Task: estimate the DFT (r2SCAN) result for KGd₃MgHfO₈ (P4̄2₁m).
Answer: surface energy weighted by Wulff facet area fractions 0.60 J/m², dominant facet family's share of the equilibrium crystal shape (ECS) area 67 %, flatness of the equilibrium crystal shape 4.36, elongation of the Wulff polyhedron 1, Wulff shape sphericity Ψ 0.63 and ΔEf (5 nm particle) -3.268 eV/atom

As measured, Mg (P63/mmc) has a mean surface energy of 0.79 J/m².
Q: What does r2SCAN+rVV10 give for Mg (Pm3̄n)?
A: The surface energy weighted by Wulff facet area fractions is 0.77 J/m², the flatness of the equilibrium crystal shape is 1, the elongation of the Wulff polyhedron is 1, the Wulff shape sphericity Ψ is 0.98 and the ΔEf (5 nm particle) is 0.186 eV/atom.

Task: estimate the DFT (r2SCAN) result for Na₄B₃C₂₁ (Amm2).
Answer: surface energy weighted by Wulff facet area fractions 0.66 J/m², dominant facet family's share of the equilibrium crystal shape (ECS) area 78 %, flatness of the equilibrium crystal shape 9.1, elongation of the Wulff polyhedron 1.06 and Wulff shape sphericity Ψ 0.46

Q: What does r2SCAN+rVV10 give for Cs₂InAsTe (Pmna)?
A: The surface energy weighted by Wulff facet area fractions is 0.17 J/m², the dominant facet family's share of the equilibrium crystal shape (ECS) area is 44 %, the flatness of the equilibrium crystal shape is 1.03, the elongation of the Wulff polyhedron is 3.45 and the ΔEf (5 nm particle) is -0.732 eV/atom.